[r2SCAN meta-GGA] an extra Sb atom in fluorosilicate glass (SiOF) with 7% F, charge -1, mean over cells' lowest sites (remark: this method missed its lab check; the glass is a bond-switching model): nearest-neighbor distance of Sb = 2.25 Å
[GGA-PBEsol] molybdenum (Mo) (space group Im-3m, cubic), antimony replacing molybdenum at the pure screw (1/2)⟨111⟩ dislocation, b = 1/2⟨111⟩, line direction ⟨111⟩, defect spacing of 8.1 Å along the line: dNN(Sb) in the bulk = 2.76 Å, Lowdin charge of Sb, bulk = 0.04 e
[r2SCAN meta-GGA] an extra Sb atom in amorphous Si2N2O, charge +1, mean over cells' lowest sites (remark: this method missed its lab check; a learned potential made the glass; the guest binds to a flaw of the glass in some cells): nearest-neighbor distance of Sb = 2.00 Å
[r2SCAN meta-GGA] single Sb atom inserted into an amorphous SiCN:H network with 39 at.% H, q = +2, ensemble mean over amorphous models, lowest-energy site in each (remark: this method missed its lab check; the glass is a bond-switching model): nearest-neighbor distance of Sb = 2.20 Å
[r2SCAN meta-GGA] Ge (space group Fd-3m), Sb on Ge's site at the 30° Shockley partial, Burgers vector 1/6⟨112⟩, line along ⟨110⟩, glide plane (111), core structure: glide set, with its core atoms paired along the line, one defect per 16.1 Å of line: shortest interatomic distance to Sb at the core in charge state +1 = 2.66 Å, net atomic charge of Sb at the dislocation core from Löwdin population analysis, charge state +1 = 0.32 e, core-centre distance of the minimum-energy site, charge +1 = 2.1 Å, excess Voronoi volume, in the undecorated dislocation core, of the lowest-energy site for defect charge +1 = 8.5 %
[r2SCAN meta-GGA] interstitial Sb in a-SiN:H with 20 at.% H, q = +3, ensemble mean over amorphous models, lowest-energy site in each (remark: this method missed its lab check; the glass is a bond-switching model; the guest binds to a flaw of the glass in some cells): nearest-neighbor distance of Sb = 2.06 Å
[r2SCAN meta-GGA] one extra Sb atom in porous carbon-doped silicon oxide (SiCOH) with two methyl groups for each three Si, q = 0, ensemble mean over amorphous models, lowest-energy site in each (remark: this method missed its lab check; the glass is a bond-switching model): nearest-neighbor distance of Sb = 2.02 Å
[r2SCAN meta-GGA] cadmium telluride (CdTe) (space group F-43m, cubic), antimony on the tellurium site at the undissociated screw dislocation, Burgers vector 1/2⟨110⟩, line along ⟨110⟩, core structure: shuffle set, in the middle of a six-membered ring, one defect per 18.5 Å of line: shortest interatomic distance to Sb at the core in charge state +1 = 2.74 Å, net atomic charge of Sb at the dislocation core from Löwdin population analysis, charge state +1 = -0.77 e, core-centre distance of the minimum-energy site, charge +1 = 2.3 Å, excess Voronoi volume, in the undecorated dislocation core, of the lowest-energy site for defect charge +1 = -1.4 %
[GGA-PBEsol] Ru (space group P63/mmc), Sb on Ru's site at the prismatic ⟨a⟩ edge dislocation, Burgers vector 1/3⟨11-20⟩, line along [0001], glide plane (1-100), one defect per 8.5 Å of line: dNN(Sb) in the bulk = 2.69 Å, Lowdin charge of Sb, bulk = 0.13 e